Simulation summary

Within r2SCAN+SOC, conduction electrons in Ti3Sn7O20 (space group Cmmm) is found to have a Seebeck coefficient at 300 K (doping 1e+18 per cm³) of -565 μV/K, a Seebeck coefficient at 300 K (doping 1e+19 per cm³) of -368 μV/K, a Seebeck coefficient at 300 K (doping 1e+20 per cm³) of -185 μV/K and a Seebeck coefficient at 300 K (doping 1e+21 per cm³) of -65 μV/K.
Within r2SCAN+SOC, conduction electrons in KH4C2PO6 (space group P21) (remark: The electrons are so heavy that they may hop rather than move in bands, which the calculation assumes) is found to have a Seebeck coefficient at 300 K (doping 1e+18 per cm³) of -760 μV/K, a Seebeck coefficient at 300 K (doping 1e+19 per cm³) of -562 μV/K, a Seebeck coefficient at 300 K (doping 1e+20 per cm³) of -364 μV/K and a Seebeck coefficient at 300 K (doping 1e+21 per cm³) of -170 μV/K.
Mobile holes (h⁺) in AgCSO3F3 (space group R-3) was studied in r2SCAN+SOC, where its Seebeck coefficient at 300 K (doping 1e+18 per cm³) equals 686 μV/K, its Seebeck coefficient at 300 K (doping 1e+19 per cm³) equals 488 μV/K, its Seebeck coefficient at 300 K (doping 1e+20 per cm³) equals 290 μV/K and its Seebeck coefficient at 300 K (doping 1e+21 per cm³) equals 102 μV/K.
Mobile holes (h⁺) in Al2Si2O7 (space group C2/m) was studied in HSE06+SOC, where its Seebeck coefficient at 300 K (doping 1e+18 per cm³) equals 764 μV/K, its Seebeck coefficient at 300 K (doping 1e+19 per cm³) equals 566 μV/K, its Seebeck coefficient at 300 K (doping 1e+20 per cm³) equals 370 μV/K and its Seebeck coefficient at 300 K (doping 1e+21 per cm³) equals 188 μV/K.